Simulation summary

At the transition-state theory on r²SCAN+rVV10 (no better than guessing on published processes) level, the initial uptake of TiBr4 after the inhibitor (dimethylamino)trimethylsilane (100 Pa; a full layer wherever it stays) on bare Cu(111) versus methylated amorphous SiO2 (a model of SiOCH), with 2.8 Si-CH3 and 1.4 OH per nm² (precursor at 10 Pa) (remark: this method missed its lab check on sticking probabilities; first steps on ideal surfaces, not a film's selectivity; one patch of a glass that a learned potential made; the slab may have a lower form; this approach missed its lab check on selectivity; uptake on Cu(111) is rough) shows a log10 of the uptake rate ratio of Cu(111) to SiOCH at 250 °C of 8.8.